1. K2CN2 (C2/m): optB88-vdW volume per atom 17.9 Å^3/atom
2. K2NiF4-type Rb₂ZnF₄: BLYP volume per atom 18.3 Å^3/atom